When cadmium-site ruthenium (Ru_{Cd}) in rock salt cadmium sulfide (1-in-27 replacement) is calculated with optB88-vdW (remark: doubtful: it includes the strain energy of another functional's geometry), the substitution energy E_sub is 1.17 eV.